Calculated properties

C<sub>14</sub>H<sub>18</sub>F<sub>2</sub>N<sub>6</sub>O<sub>6</sub> in #2
functional: r2SCAN+rVV10
F-site V<sub>zz</sub>: 28.3 ×10²¹ V/m²
fluorine electric field gradient (EFG) asymmetry parameter: 0.07

RbLuCuSe<sub>3</sub> in #63
functional: r2SCAN+rVV10
Rb-site V<sub>zz</sub>: 2.52 ×10²¹ V/m²
rubidium electric field gradient (EFG) asymmetry parameter: 0.60
abs(C<sub>Q</sub>) for Rb: 8.12 MHz
highest Rb NQR frequency: 4.30 MHz
Lu-site V<sub>zz</sub>: 5.90 ×10²¹ V/m²
lutetium electric field gradient (EFG) asymmetry parameter: 0.32

ordered Ba<sub>1.5</sub>Sr<sub>0.5</sub>CaWO<sub>6</sub> in #1
functional: r2SCAN
Sr-site V<sub>zz</sub>: -2.90 ×10²¹ V/m²
strontium electric field gradient (EFG) asymmetry parameter: 0.69
abs(C<sub>Q</sub>) for Sr: 21.4 MHz
highest Sr NQR frequency: 3.42 MHz

Mn<sub>3</sub>FeP<sub>2</sub> in #26
functional: r2SCAN
Fe-site V<sub>zz</sub>: -3.46 ×10²¹ V/m²
iron electric field gradient (EFG) asymmetry parameter: 0.15

orthorhombic CaAgScTe3 in Cmcm
functional: r2SCAN+rVV10
Sc-site V<sub>zz</sub>: 1.69 ×10²¹ V/m²
scandium electric field gradient (EFG) asymmetry parameter: 0.45
abs(C<sub>Q</sub>) for Sc: 8.97 MHz
highest Sc NQR frequency: 1.88 MHz

PdIrVS<sub>4</sub> in #74
functional: r2SCAN
V-site V<sub>zz</sub>: -4.53 ×10²¹ V/m²
vanadium electric field gradient (EFG) asymmetry parameter: 0.40
abs(C<sub>Q</sub>) for V: 5.69 MHz
highest V NQR frequency: 1.20 MHz

Cs5As2Br2 in Cmce
functional: r2SCAN+rVV10
As-site V<sub>zz</sub>: -24.4 ×10²¹ V/m²
arsenic electric field gradient (EFG) asymmetry parameter: 0.42
abs(C<sub>Q</sub>) for As: 183 MHz
highest As NQR frequency: 94.3 MHz
Br-site V<sub>zz</sub>: 1.80 ×10²¹ V/m²
bromine electric field gradient (EFG) asymmetry parameter: 0.13

Ba<sub>2</sub>AgTe<sub>4</sub> in #115
functional: r2SCAN+rVV10
Ag-site V<sub>zz</sub>: 2.09 ×10²¹ V/m²
silver electric field gradient (EFG) asymmetry parameter: 0.00
Ba-site V<sub>zz</sub>: 4.35 ×10²¹ V/m²
barium electric field gradient (EFG) asymmetry parameter: 0.66
abs(C<sub>Q</sub>) for Ba: 24.8 MHz
highest Ba NQR frequency: 13.3 MHz